We ran DD-PBE0 on r2SCAN geometries on an extra Mo atom in amorphous Zr2Al2O7 (charge +1, Fermi level at mid-gap, mean over cells' lowest sites) (remark: not checked against measurements; a learned potential made the glass) and found that its E$_{sol}$ vs. isolated Mo atom is -2.90 eV.
When the reaction O-AlEt2* + H2O → O-AlEt(OH)* + C2H6 (co-reactant's ligand exchange; following O-H* + AlEt3 → O-AlEt2* + C2H6; the grafted Al is bonded to one O and one OH of the surface) on a-InGaZnO$_4$ surface, OH coverage 6.9 nm⁻² (1.16 nm² cell) is calculated with rev-vdW-DF2//r2SCAN+rVV10 (remark: not checked against measurements; one patch of a glass that a learned potential made; the reference surface relaxed to a lower form), the binding energy before reaction (negative if bound) is -0.68 eV, the reaction energy from separated reactants to separated products is -0.85 eV, the E(separated products, best site found) − E(separated reactants) is -1.79 eV, the energy of the adsorbed products relative to the separated reactants, before desorption is -1.01 eV and the ΔE$_{des}$ of the gaseous product is 0.16 eV.